At the ωB97M-V/SMD//B3LYP-D4 level, the intermediate in the aqueous cleavage of the Si-H bond of Si(OH)-H on an edge of a ten-atom cage cut from silicon and capped with H, as on a (100) face (a cluster model of silicon) by NH2O⁻ (3 further explicit waters, etchant at 1 mol/L, associative path; at this point: adduct) shows a Wiberg bond index of the Si–H bond to the leaving group of 0.83, an IAO atomic charge at the Si centre of 0.95 e and an IAO charge q(H) of the leaving atom of -0.20 e.
According to ωB97M-V/SMD//B3LYP-D4, the first intermediate in the aqueous cleavage of the Si-H bond of Si(SiH3)2(OH)-H (a cluster model of silicon) by OH⁻ (3 further explicit waters, etchant at 1 mol/L, associative path; at this point: adduct) has a Wiberg bond index of the Si–H bond to the leaving group of 0.89, an IAO atomic charge at the Si centre of 0.75 e and an IAO charge q(H) of the leaving atom of -0.18 e.